Calculated properties

PBE+D3 run on (SF3)(AsF6) (P6_3) finished: volume = 16.1 Å³ per atom
DFT-r2SCAN run on Pd2InBi2 (P4/mmm) finished: density = 11.12 g/cm³, energy above competing phases = 31 meV/atom, cohesive energy = 3.36 eV/atom, states at Fermi level = 0.34 per eV per atom
DFT-r2SCAN run on LiNbO3-type LiReO3 finished: centre of the filled O p states = -5.33 eV
r2SCAN+U run on LiNi2O4 (Imma), element: Li finished: mean binding energy of the Li = 4.51 eV per atom, mean voltage for removing all the Li = 4.51 V, swelling with the Li, against the emptied crystal = 7.6 %, energy above rivals with all the Li removed = 139 meV per atom, mean voltage of taking out all its Li = 4.51 V
r2SCAN+rVV10 run on Ni(NH3)2I2 (C2/m) finished: largest atomic moment = 1.47 μB, magnetisation = 0.00 T, lead of parallel spins over the best other order = -8 meV per magnetic atom
r2SCAN+U run on SrMgMn2O6 (Pmn2_1) finished: density = 5.15 g/cm³
DFT-r2SCAN run on Er7Os2Po2 (Imm2) finished: volume = 26.7 Å³ per atom
r2SCAN+D4 run on AlN2Cl3 (P6_3mc) finished: magnetic moment = 0.00 μB per atom
DFT-r2SCAN run on KN3 (P4/mmm) finished: density = 1.96 g/cm³, energy above competing phases = 25 meV/atom, cohesive energy = 3.97 eV/atom; vs measured: KN3 (I4/mcm): density = 2.04 g/cm³ (293 K)
DFT-HSE06 run on KYPb (F-43m) finished: formation energy = -0.07 eV per atom
r2SCAN+rVV10 run on Rb2TaBr6 (Fm-3m) finished: density = 4.80 g/cm³, energy above competing phases = -17 meV/atom, cohesive energy = 3.61 eV/atom
DFT-r2SCAN run on CeFe3Si2 (P6/mmm), spin polarization neglected finished: density = 7.30 g/cm³, cohesive energy = 4.71 eV/atom, states at Fermi level = 1.507 per eV per atom